Within SevenNet-0 (machine-learned potential), ZnMoN2 (space group P63/mmc) is found to have a bulk elastic modulus of 359 GPa.
Ca₂NiPdIn₄ (space group Amm2, orthorhombic) was studied in DFT (PBEsol), where its bulk elastic modulus equals 67 GPa.